{"formula": "CdZn3O4", "sg": "P-4m2", "xc": "RPA@r2SCAN", "remark": "doubtful: it includes the strain energy of another functional's geometry", "formation energy [eV/atom]": -1.6}
{"formula": "Al5GaNi6", "sg": "Cmmm", "xc": "SevenNet-0 (machine-learned potential)", "volume [A^3/atom]": 12}
{"formula": "MgGeAs2", "sg": "I-42d", "case": "at 1 GPa", "xc": "PBEsol", "direction-averaged hole mass mh (harmonic mean) [m0]": 0.144}
{"formula": "Al4AuNiSr2", "sg": "Amm2", "case": "(001)-plane biaxial strain: -1%", "xc": "r2SCAN", "volume [A^3/atom]": 22}
{"formula": "In2Se", "sg": "P-3m1", "xc": "PBEsol", "volume [A^3/atom]": 26}
{"formula": "Ti4Mo3", "sg": "Cm", "case": "-1% biaxial strain in the (010) plane", "xc": "HSE12", "calculated VBM–CBM gap [eV]": 0.0}
{"formula": "Mo2Ta2W3", "sg": "R-3m", "case": "(0001)-plane biaxial strain: -2%", "xc": "r2SCAN", "volume [A^3/atom]": 16}
{"formula": "ordered In0.75Ga0.25Sb", "sg": "I-42m", "case": "-2% [110] uniaxial strain", "xc": "PET-MAD-S 1.6 (machine-learned potential)", "volume [A^3/atom]": 33}